Simulation summary

DFT (r2SCAN) gives Hf1 Si1 V1 in No. 62 an average interband ε₂ between 800 and 2500 nm of 33.

DFT (r2SCAN) gives Hf2 P2 Ti1 in No. 127 an average interband ε₂ between 800 and 2500 nm of 47.

DFT (r2SCAN) predicts that P3 Pt1 Sr2 in No. 69 has an average interband ε₂ between 800 and 2500 nm of 13.

DFT (r2SCAN) predicts that Ir2 Ru1 Ti3 in No. 123 has an average interband ε₂ between 800 and 2500 nm of 29.

DFT (r2SCAN) predicts that ScCr2C2 in Fddd has an average interband ε₂ between 800 and 2500 nm of 38.

DFT (r2SCAN) predicts that Cu2 Ir1 in No. 12 has an average interband ε₂ between 800 and 2500 nm of 50.

DFT (r2SCAN) predicts that Ag4 Mg3 in No. 139 has an average interband ε₂ between 800 and 2500 nm of 22.

DFT (r2SCAN) gives Ag1 Au10 Ga2 in No. 69 an average interband ε₂ between 800 and 2500 nm of 44.